Task: estimate the B2GP-PLYP-D3(BJ)//ωB97X-D3(BJ) result for the unimolecular gas-phase decomposition of Co(CO)2(NO)(OH2) to Co(CO)2(NO) + H2O (remark: not checked against measurements).
Answer: bond dissociation energy at 0 K 0.56 eV

Task: estimate the RPBE//rev-vdW-DF2 result for the process that consumes MoF5(g) and 5 SiH(CH3)3(g) and evolves 5 SiF(CH3)3(g) and 5/2 H2(g) per atom of solid molybdenum deposited (remark: this method missed its lab check, putting depositions too far uphill).
Answer: electronic reaction energy -5.54 eV, reaction free energy with each gas at 1 bar (200 °C) -6.16 eV, reaction free energy with each gas at 1 bar (300 °C) -6.28 eV and reaction free energy with each gas at 1 bar (400 °C) -6.40 eV

Q: What does HISS give for Pd on Hf's site in monoclinic HfO2 (P21/c) (net spin 1 μB at charge -3 and 0 μB at charge -4) (remark: it has rearranged away from the named sites; this method missed its lab check)?
A: The transition level above valence band (-3/-4) is 5.79 eV and the transition level below conduction band (-3/-4) is 0.79 eV.

Task: estimate the PBE0-D3(BJ)/SMD//B3LYP-D4 with no outer waters result for the aqueous half-reaction [V(OH)(H2O)5]²⁺ + H⁺ + e⁻ ⇌ [V(H2O)6]²⁺ (remark: the same calculation in ωB97M-V/SMD missed its lab check; the method's mean absolute error on like measurements is 0.38 V).
Answer: standard reduction potential vs SHE 0.25 V